Simulation summary

formula, symmetry, system, method, result
TiCuGaAl, Pmmm, -, r²SCAN, lowest zone-center optical phonon frequency (negative if imaginary) 138.8 cm⁻¹; EPC constant λ 0.204; electron mean free path λ (300 K) 12.52 nm
Y6P3TeS2, C2/m, +3.38% shear strain between [100] and [010], r²SCAN, lowest zone-center optical phonon frequency (negative if imaginary) 98.13 cm⁻¹
ordered Ga0.6Al0.4As0.4Sb0.6, "R3m, rhombohedral", -, HSE06, lowest zone-center optical phonon frequency (negative if imaginary) 38.09 cm⁻¹
intermetallic HfZr2Ni, "P4/mmm, tetragonal", same cell size and shape as HfZr2Pd, SevenNet-0 (machine-learned potential), lowest zone-center optical phonon frequency (negative if imaginary) 66.63 cm⁻¹
scandium titanium nitride (ScTi3N4), "Cmmm, orthorhombic", -, PBEsol, lowest zone-center optical phonon frequency (negative if imaginary) 177.6 cm⁻¹; EPC constant λ 0.581; electron mean free path λ (300 K) 4.697 nm
intermetallic SrPtNi, "Imma, orthorhombic", -, PBEsol, lowest zone-center optical phonon frequency (negative if imaginary) 89.67 cm⁻¹
BaCs2SSe3Zn2, "Cm, monoclinic", -, PET-OMat-S (machine-learned potential), lowest zone-center optical phonon frequency (negative if imaginary) 37.16 cm⁻¹
Ba2Nb2O7, C2/m, -, PBEsol, lowest zone-center optical phonon frequency (negative if imaginary) 58.49 cm⁻¹; mean high-frequency relative permittivity 3.346; polarization-averaged long-wavelength refractive index 1.829